DFT results

orthorhombic CdAlB4 (Immm, #71) by PBEsol+D3 -> E_f 0.26 eV per atom
orthorhombic SrAg2PbGe (Imm2, #44) by PET-OMat-S (machine-learned potential) -> E_f -0.25 eV per atom
tetragonal PdNiCuIn (I-4m2, #119) by GGA-PBEsol -> E_f -0.23 eV per atom
tetragonal ZrHfPt (P4/nmm, #129) by r²SCAN -> E_f -0.79 eV per atom
orthorhombic Ta3Ir2NiZnAl2 (Amm2, #38) by MACE-MPA-0 (machine-learned potential) -> E_f -0.54 eV per atom
tetragonal PbSn4SeTe4 (I4/mmm, #139) by rev-vdW-DF2 -> E_f -0.39 eV per atom
rhombohedral InAl2 (R-3m, #166) by HSE -> E_f 0.27 eV per atom
trigonal NbVN2 (P3m1, #156) by HSE -> E_f -0.82 eV per atom